We ran transition-state theory on HSE06-D3(BJ)//r2SCAN+rVV10 with a CCSD(T) cluster correction on the reaction SiH2Cl2(g) → SiH2Cl* + Cl* (dissociative adsorption) at the two atoms of one dimer (bare Si and bare Si) on Cl/Si(001)-(2×1), Cl-covered everywhere but the reaction site (2.36 nm² slab cell) (remark: r2SCAN+rVV10 missed its lab check on barriers) and found that its log10 of the rate constant of crossing the barrier in s⁻¹ (from the adsorbed state, 800 °C) is 11.2 and its log10 of the rate constant of crossing the barrier in s⁻¹ (from the adsorbed state, 1000 °C) is 11.4.

We ran transition-state theory on r2SCAN+rVV10 on the reaction O-Hf(MeCp)2(OMe)* + H2O + H2O → O-Hf(MeCp)2(OH)* + MeOH + H2O (co-reactant's ligand exchange; following O-H* + Hf(MeCp)2Me(OMe) → O-Hf(MeCp)2(OMe)* + CH4; the grafted Hf is bonded to one O of the surface) on α-cristobalite SiO2(101) terminated by 4.9 non-geminal single silanol groups per nm² (1.63 nm² slab cell) (remark: this method missed its lab check on barriers; a higher saddle may lie on the way; the products lie above the transition state) and found that its log10 of the rate constant of crossing the barrier in s⁻¹ (from the adsorbed state, 100 °C) is 1.3, its log10 of the rate constant of crossing the barrier in s⁻¹ (from the adsorbed state, 200 °C) is 3.4, its log10 of the rate constant of crossing the barrier in s⁻¹ (from the adsorbed state, 300 °C) is 4.7 and its log10 of the rate constant of crossing the barrier in s⁻¹ (from the adsorbed state, 400 °C) is 5.7.